Calculated properties

DFT (LDA) predicts that a (110) slab of tetragonal Sc4TiIn5 in P4/mmm, no. 123 (6.6 Å thick layer) has a total magnetic moment per atom of 0.09 μB/atom.
hybrid DFT (HSE06) predicts that a (10-10) slab of hexagonal La3CrAl3Ge2 in P-62m, no. 189 (6.2 Å thick layer) has a computed band gap of 0.00 eV.
r2SCAN+SOC gives Ir_{Ru}^{0} in orthorhombic Mo5RuIrAl in Pmm2, no. 25 (supercell size: 32 atoms) a DOS within ~0.4 eV of E_F of 0.588 states/eV per atom.
optB88-vdW predicts that the (110) surface of IrIn2 in Fm-3m (4.5 Å film) has a DOS within ~0.2 eV of E_F of 0.601 states/eV per atom.